At the PBEsol level, the (101̄0) surface of IrRu₂Sc₃ (P3̄m1) (3.9 Å film) shows a work function of 2.7 eV. At the HSE06 level, the (101̄0) surface of AgInNi₂ (P3̄m1) (5.8 Å film) shows a work function of 4.0 eV. At the AM05 level, the (100) surface of Cl₃FRb₂V (Immm) (10.5 Å film) (remark: not the ground state; doubtful) shows a work function of 2.0 eV. According to HSE06, the (101) surface of AgGe₂Hf (P4/nmm) (10.7 Å film) has a work function of 4.9 eV.